Q: What does HSE give for FeMn5 [P-6m2, #187]?
A: The calculated bandgap energy is 0.00 eV.

Q: What does HSE12 give for TiVMo2N4 [P-6m2]?
A: The calculated bandgap energy is 0.00 eV.

Q: What does HSE06@PBE give for the (11-20) facet of AlInPSb [P3m1, #156] (thickness t = 4.2 Å)?
A: The calculated bandgap energy is 2.36 eV.

Task: estimate the r²SCAN result for the (101) surface of Sc5Zn4Al [P4/mmm] (13.0 Å film).
Answer: calculated bandgap energy 0.00 eV